Simulation summary

Calculations on digallium triselenide (Ga₂Se₃) (Cm, no. 8) with PET-MAD-S 1.6 (machine-learned potential) yield a highest zone-centre vibration of the computed cell of 297.7 cm⁻¹.

With hybrid DFT (HSE06), we obtain for MgGaAlSe2STe (P1) a highest zone-centre vibration of the computed cell of 416.4 cm⁻¹ and an energy of mixing from MgGaAlSe3Te and MgGaAlS3Te in the P1 structure of 2.082 meV/atom.